Simulation summary

At the DFT (r2SCAN) level, CrIr (Pnma, #62) shows a DOS at E_F with SOC of 0.82 per eV per atom and a cohesive energy E_c including the spin-orbit interaction of 5.11 eV/atom.
At the r²SCAN+rVV10 level, FeVTe3 (P21/m) shows a DOS at E_F with SOC of 0.21 per eV per atom.
According to DFT (r2SCAN), Y₃RhPt₂In₂Sn (Amm2, #38) has a DOS at E_F with SOC of 0.57 per eV per atom.
At the r²SCAN+rVV10 level, InZrTe₂ (P3̄m1, #164) shows a DOS at E_F with SOC of 0.40 per eV per atom.